Calculated properties

With GGA-PBEsol, we obtain for NaCl-type zirconium monosulfide a ΔH_f of -1.54 eV atom⁻¹.

Calculations on Hf3Nb3SnSb in R3 with GGA-PBE (remark: doubtful: it includes the strain energy of another functional's geometry) yield a ΔH_f of -0.19 eV atom⁻¹.

Calculations on SnZn3Te4 in P4/mmm with rev-vdW-DF2 yield a ΔH_f of -0.18 eV atom⁻¹.

Calculations on Cu3Cd in Pmmm with MACE-MPA-0 (machine-learned potential) (remark: doubtful) yield a ΔH_f of 0.05 eV atom⁻¹.

Calculations on Al4Ga3N5As2 in R3m with PW91 yield a ΔH_f of -0.90 eV atom⁻¹.

Calculations on Pt6SiGe2 in P-6 with TPSS (remark: doubtful: it includes the strain energy of another functional's geometry) yield a ΔH_f of -0.45 eV atom⁻¹.

Calculations on IrNiSi4 in R-3m with SCAN (remark: doubtful: it includes the strain energy of another functional's geometry) yield a ΔH_f of -0.49 eV atom⁻¹.

With MACE-MPA-0 (machine-learned potential), we obtain for BaEuTi2O6 in I-42m a ΔH_f of -3.25 eV atom⁻¹.

With DFT-LDA, we obtain for ZrNbN2 in R-3m (remark: doubtful: it includes the strain energy of another functional's geometry) a ΔH_f of -1.81 eV atom⁻¹.

Calculations on ScIn3O6 in R3 with DFT-LDA (remark: doubtful: it includes the strain energy of another functional's geometry) yield a ΔH_f of -2.43 eV atom⁻¹.

With r2SCAN meta-GGA, we obtain for La2FeGaO6 in P4/mmm (remark: doubtful: it includes the strain energy of another functional's geometry) a ΔH_f of -2.77 eV atom⁻¹.

With GGA-PBE, we obtain for Sr2ZrNbO6 in P4/mmm (P4mm starting geometry) a ΔH_f of -3.05 eV atom⁻¹.